DFT-r2SCAN run on cadmium arsenide CdAs2 (space group No. 98), (211) slab (remark: may be polar) finished: γ_surf = 0.63 J m⁻²
DFT-PBEsol run on V-Sn compound V8Sn (space group No. 148), (12-32) slab finished: γ_surf = 2.52 J m⁻²
DFT-r2SCAN run on LiTbSe2 (space group R-3m), (10-14) surface finished: γ_surf = 0.45 J m⁻²
r2SCAN+rVV10 run on InSbTe3 (11-20) surface (space group No. 160) finished: γ_surf = 0.43 J m⁻²
DFT-r2SCAN run on barium zinc oxide BaZnO2 (space group No. 152), (0001) slab finished: γ_surf = 0.92 J m⁻²
r2SCAN+rVV10 run on calcium cadmium selenide CaCdSe2 (space group No. 31), (100) slab finished: γ_surf = 0.52 J m⁻²
DFT-r2SCAN run on CsCl-type AgF (111) surface finished: γ_surf = 0.52 J m⁻²
r2SCAN+rVV10 run on Hg8In (space group C2/m), (20-3) surface finished: γ_surf = 0.45 J m⁻²
DFT-r2SCAN run on Tb2Al (space group Pnma), (101) surface finished: γ_surf = 1.16 J m⁻²
DFT-r2SCAN run on chalcopyrite BeSnP2 (116) surface finished: γ_surf = 1.07 J m⁻²
r2SCAN+rVV10 run on protactinium antimonide PaSb2 (space group No. 129), (001) slab finished: γ_surf = 0.80 J m⁻²
DFT-r2SCAN run on calcium nickel nitride CaNiN (space group No. 131), (001) slab, ISPIN = 1 finished: γ_surf = 1.45 J m⁻²
r2SCAN+rVV10 run on silver mercury gallium sulfide AgHg2GaS4 (space group No. 121), (101) slab finished: γ_surf = 0.42 J m⁻²
DFT-r2SCAN run on Mn-Cu compound MnCu3 (space group No. 221), (100) slab finished: γ_surf = 1.57 J m⁻²
r2SCAN+rVV10 run on Ag3SbS4 (230) surface (space group No. 31) finished: γ_surf = 0.37 J m⁻²
DFT-r2SCAN run on calcium silver germanide CaAg2Ge2 (space group No. 139), (101) slab finished: γ_surf = 0.90 J m⁻²
DFT-r2SCAN run on calcium chromium carbide CaCr4C4 (space group No. 87), (110) slab finished: γ_surf = 1.83 J m⁻²
DFT-r2SCAN run on Ta-Ni-Al compound TaNiAl (space group No. 38), (100) slab finished: γ_surf = 2.30 J m⁻²
DFT-r2SCAN run on calcium neodymium zirconium nitride CaNd2ZrN4 (space group No. 42), (111) slab finished: γ_surf = 1.18 J m⁻²
r2SCAN+rVV10 run on potassium copper selenide KCuSe (space group No. 194), (11-23) slab finished: γ_surf = 0.52 J m⁻²
DFT-PBEsol run on hafnium zirconium nitride Hf4ZrN5 (space group No. 87), (100) slab finished: γ_surf = 2.20 J m⁻²
r2SCAN+rVV10 run on KAlTe2 (space group I4/mcm), (100) surface finished: γ_surf = 0.31 J m⁻²
DFT-r2SCAN run on zirconium gallium carbide Zr4GaC3 (space group No. 194), (10-10) slab finished: γ_surf = 1.93 J m⁻²
DFT-r2SCAN run on Th-Cd compound Th6Cd23 (space group No. 225), (110) slab finished: γ_surf = 0.92 J m⁻²
DFT-r2SCAN run on tistarite (Ti2O3), (01-12) slab finished: γ_surf = 1.26 J m⁻²
DFT-r2SCAN run on MoCr3 (space group Cmcm), (131) surface finished: γ_surf = 2.95 J m⁻²
DFT-r2SCAN run on Ti6CSe2 (40-1) surface (space group No. 12) finished: γ_surf = 1.58 J m⁻²
DFT-r2SCAN run on Cu4Au5 (space group I4/mmm), (301) surface finished: γ_surf = 1.07 J m⁻²
DFT-r2SCAN run on AlB2-type ZrB2 (space group P6/mmm), (10-12) surface finished: γ_surf = 3.54 J m⁻²
DFT-r2SCAN run on NdPd2Sn2 (space group P4/nmm), (103) surface finished: γ_surf = 1.02 J m⁻²
DFT-r2SCAN run on strontium zinc oxide Sr2Zn3O5 (space group No. 38), (140) slab (remark: may be polar) finished: γ_surf = 0.87 J m⁻²
DFT-r2SCAN run on Hf3InN (space group Cmcm), (021) surface finished: γ_surf = 2.02 J m⁻²